Calculations on Ba2AuN2 (space group P-1) with r2SCAN+D3(BJ)-ATM yield a DOS within ~0.4 eV of EF of 0.501 states/eV per atom.

With SOGGA11, we obtain for Ba2Mn2CoNiP4 (space group #21) a formation energy per atom of -0.95 eV per atom.

Calculations on the (100) surface of SrGaAlSe4 (space group P4/nbm) (7.7 Å film) with TASK yield a calculated energy band gap of 3.55 eV.

With HSE06, we obtain for a neutral oxygen vacancy (site 3 of 6) in Cd3B2O6 (space group #2) (44-atom cell, from the pure elements) (remark: doubtful: it includes the strain energy of another functional's geometry) a defect formation enthalpy ΔHf of 5.06 eV.

With PBEsol, we obtain for a neutral cobalt-on-gallium antisite defect in SrCo2Ga2 (space group #139) (25-atom cell) a DOS within ~0.4 eV of EF of 0.784 states/eV per atom, a spin polarisation near the Fermi level of -20.45 %, a total spin magnetic moment of the cell of 3.618 μ_B and a largest local spin magnetic moment μ_spin of 1.556 μ_B.

Calculations on a neutral copper vacancy (site 2 of 2) in SrCu (space group #62) (32-atom cell, Cu-rich) with PET-MAD-S 1.6 (machine-learned potential) yield a defect formation enthalpy ΔHf of 0.44 eV.

With vdW-DF-cx, we obtain for SrTiSn3(11-20) (space group #194) (13.8 Å film) a DOS within ~0.2 eV of EF of 0.725 states/eV per atom.

With r2SCAN+D3(BJ)+SOC, we obtain for a nanosheet of RhSbS3 (space group #11) (1 layer) a cleaving energy of 0.35 J/m^2.

Calculations on a neutral aluminum vacancy (site 5 of 6) in Al2O3 (space group #6) (30-atom cell) with LAK yield a total spin magnetic moment of the cell of 3 μ_B and a largest local spin magnetic moment μ_spin of 0.663 μ_B.

With r2SCAN+D3(BJ), we obtain for Zr2TaSeS4Te (space group #8) an average nearest-neighbor distance around Se (CN = 3) of 2.645 angstrom and an average nearest-neighbor distance around S (CN = 3) of 2.529 angstrom.

With r2SCAN+D4, we obtain for a neutral calcium vacancy in CaAg2 (space group #74) (24-atom cell, Ag-rich) a defect formation enthalpy ΔHf of 1.74 eV.

With PBEsol, we obtain for W substituting for Re in LiBa2ReN4 (space group P21/m) (1 in 4) (remark: doubtful: two programs disagree under PBEsol) a substitution energy E_sub of 0.90 eV.

Calculations on W4Mo5(110) (space group #139) (20.0 Å film) with LDA (remark: doubtful) yield a DOS within ~0.2 eV of EF of 0.640 states/eV per atom.

Calculations on PdNiCu(110) (space group #107) (5.6 Å film) with PBEsol yield a surface formation energy of 2.06 J/m^2.

Calculations on niobium substituting for hafnium (site 1 of 3) in Hf5RuZn4 (space group #123) (1 in 20) with WC (remark: doubtful: it includes the strain energy of another functional's geometry) yield a substitution energy E_sub of 0.61 eV.

With rVV10, we obtain for VSiTe (space group #129) a formation energy per atom of -0.23 eV per atom.